Calculations on Ba2YAg5S6 (C2/m, #12) with r²SCAN yield a 11 component of the elastic stiffness tensor in Voigt notation of 81.6 GPa, a 12 component of the elastic stiffness tensor in Voigt notation of 40.7 GPa, a 13 component of the elastic stiffness tensor in Voigt notation of 43.4 GPa, a 22 component of the elastic stiffness tensor in Voigt notation of 97.3 GPa, a 23 component of the elastic stiffness tensor in Voigt notation of 39.3 GPa and a 33 component of the elastic stiffness tensor in Voigt notation of 107 GPa.

Calculations on LiV3O6 (P1) with r²SCAN+U yield a mean-field ordering temperature of 208 K, a Weiss temperature θW of 151 K, an energy width of the spin-wave spectrum of 148 meV and a spin-wave velocity vsw (maximum) of 6.7 km s⁻¹.

With r²SCAN, we obtain for Cs2Na2IrO4 (C2/m, #12) a 11 component of the elastic stiffness tensor in Voigt notation of 95.9 GPa, a 12 component of the elastic stiffness tensor in Voigt notation of 25.9 GPa, a 13 component of the elastic stiffness tensor in Voigt notation of 27.7 GPa, a 22 component of the elastic stiffness tensor in Voigt notation of 94.1 GPa, a 23 component of the elastic stiffness tensor in Voigt notation of 19.2 GPa and a 33 component of the elastic stiffness tensor in Voigt notation of 97.3 GPa.

With r²SCAN, we obtain for Cs2Ca2NpO6 (C2/m, #12) an unsigned on-site spin magnetic moment (Np, w/ SOC) of 0.95 Bohr magnetons and a total spin mag. moment incl. SO coupling of 0.94 μB per formula unit.

Calculations on Ca2(SO3)(SO4) (P-1) with r²SCAN yield an electron band mass of 2.10 m₀.

With r²SCAN, we obtain for NaCu3F6 (Cmmm, #65) an E_form of -1.93 eV atom⁻¹.

Calculations on ZrTiSn (Pnma, #62) with r²SCAN yield a volume per atom of 21.1 Å³/atom.

With HSE, we obtain for RbLiMnTe2 (I-4m2) a calculated smallest valence-to-conduction band separation at the same k-point of 3.07 eV and a calculated band-gap energy (incl. SOC) of 2.72 eV.